Calculated properties

| crystal | space group | case | theory | max. long-lived d moment (PM state) [μB] | largest instantaneous d-shell moment m_inst [μB] | ratio of the quasiparticle effective mass to the band mass |
|---|---|---|---|---|---|---|
| Ti2Fe2Ir2SnAl | P-4m2, #115 | under uniaxial strain of -3% in the [110] direction, other dimensions fixed | PBEsol+DMFT | 0.655 | 1.765 | 1.988 |